Calculated properties

- Ba2Ru2As2N (space group C2/m): DFT-r2SCAN partial DOS of Ba 5d states at E_F per eV and Ba atom 0.26, partial DOS of Ru 4d states at E_F per eV and Ru atom 0.84, partial DOS of As 4s states at E_F per eV and As atom 0.015, partial DOS of As 4p states at E_F per eV and As atom 0.25, partial DOS of N 2p states at E_F per eV and N atom 0.29
- La4PdAu3 (space group #25): DFT-r2SCAN enthalpy of formation -0.88 eV/atom
- V3Cr2Ga (space group #123): DFT-r2SCAN (remark: metallic, and in good metals electrons carry most of the heat) bulk-to-shear modulus ratio 1.68, P-wave velocity V_P 5.70 km/s, transverse speed of sound 3.29 km/s, v_m 3.65 km/s, T_Debye 458 K, theoretical minimum κ_L 1.2 W/(m·K)
- YMg4Pd5 (space group P4/mmm): DFT-r2SCAN resistivity × MFP, worst axis 12.3 ×10⁻¹⁶ Ω m²
- RbThTe2Cl (space group #11): r2SCAN+rVV10 size of the Th NMR quadrupolar coupling C_Q 634 MHz, max. NQR freq. (Th) 168 MHz, electric field gradient V_zz at Cl 3.09 ×10²¹ V/m², EFG asymmetry (Cl) 0.14, size of the Cl NMR quadrupolar coupling C_Q 6.10 MHz, max. NQR freq. (Cl) 3.06 MHz
- CePtSn (space group Pnma): DFT-r2SCAN nearest-neighbour bond length d(Pt–Sn) 2.73 Å, nearest-neighbour bond length d(Ce–Pt) 3.08 Å
- LiBeBr3 (space group #11): r2SCAN+rVV10 shifted to the HSE06 gap long-wavelength refractive index 1.81, optical dielectric constant 3.27, n(589 nm) 1.84, birefringence in the long-wavelength limit 0.023, birefringence at a wavelength of 589 nm 0.025, Abbe value 40
- CsNpOsO6 (space group #74): DFT-r2SCAN average net Bader charge per Cs atom 0.92 e, average net Bader charge per Np atom 2.82 e, average net Bader charge per Os atom 2.48 e, average net Bader charge per O atom -1.04 e
- LaCoAl2 (space group #63): DFT-r2SCAN electric field gradient V_zz at La -10.4 ×10²¹ V/m², EFG asymmetry (La) 0.29, size of the La NMR quadrupolar coupling C_Q 51.9 MHz, max. NQR freq. (La) 11.0 MHz, electric field gradient V_zz at Co 10.1 ×10²¹ V/m², EFG asymmetry (Co) 0.14
- Cs2AgFeBr6 (space group #225): DFT-HSE06 theoretical energy gap 1.57 eV
- NbNiRh2 (space group P4/mmm): DFT-r2SCAN size of the Ni NMR quadrupolar coupling C_Q 5.11 MHz, max. NQR freq. (Ni) 2.56 MHz, electric field gradient V_zz at Rh -5.21 ×10²¹ V/m², EFG asymmetry (Rh) 0.92
- NaSbH2Cl8 (space group C2/m): r2SCAN+rVV10 avg. Bader vol. (Na) 9.3 Å³, avg. Bader vol. (Sb) 12.2 Å³, avg. Bader vol. (H) 3.9 Å³, avg. Bader vol. (Cl) 32.0 Å³
- LaPtH5 (space group C2/c): DFT-r2SCAN free-carrier plasma energy without interband screening 1.59 eV, minimum principal-axis bare plasma energy ħω_p,min 1.17 eV, lowest plasmon energy 9.51 eV, α_s (opaque sample) 72 %, T_lum (film thickness 10 nm) 61 %, hyperbolic window width 0.00 eV
- CaAu2F8 (space group #58): DFT-r2SCAN 5d orbital population per Au atom (occupied states) 8.6, Au 5d-band center vs. VBM (occupied states) -2.47 eV, 2p orbital population per F atom (occupied states) 5.6, F 2p-band center vs. VBM (occupied states) -2.60 eV
- HfMn2Al5 (space group #139): DFT-r2SCAN m(Mn) 2.95 μ_B
- Co6AlGe (space group P4/mmm): DFT-r2SCAN 4p orbital population per Ge atom (occupied states) 3.3, barycentre of the filled part of the Ge 4p band referenced to the Fermi energy -4.85 eV
- Ba5SbP2 (space group #140): r2SCAN+rVV10 shear modulus G 19.4 GPa, Young modulus 47.9 GPa, lateral contraction ratio ν 0.23, crystallographic density D_x 4.82 g/cm³, bulk modulus −V(∂P/∂V) 29.7 GPa, elastic anisotropy (universal index) 0.09
- HfS2Cl2 (space group #12): r2SCAN+rVV10 density-of-states mass m_d* for holes 8.3 m_0, valence-band effective DOS at 300 K 6e+20 cm⁻³, splitting of the top two valence bands 0.66 eV
- C28H34N4O2 (space group #2): DFT-HSE06 theoretical direct band gap 2.67 eV, theoretical SOC-corrected band gap 2.56 eV
- Ba2RhIn2 (space group #12): DFT-r2SCAN reflectance (λ = 450 nm) 46 %, reflectance (λ = 550 nm) 50 %, reflectance (λ = 633 nm) 55 %, reflectance (λ = 650 nm) 55 %
- Zr8Cu (space group I4/mmm): DFT-r2SCAN nearest-neighbour bond length d(Zr–Cu) 3.09 Å, d_NN(Zr–Zr) 3.11 Å
- Sc4AsP3 (space group Cmmm): DFT-r2SCAN ⟨ε_2^inter⟩ (800–2500 nm) 7.9
- SrPuN2 (space group #166): DFT-r2SCAN effective mass of conduction electrons within the a–b plane 1.1 m_0, effective electron mass in the c direction 0.50 m_0
- Na2LiMnBr6 (space group #1): r2SCAN+U+rVV10 nearest-neighbour bond length d(Mn–Br) 2.49 Å, nearest-neighbour bond length d(Li–Br) 2.54 Å, nearest-neighbour bond length d(Na–Br) 2.83 Å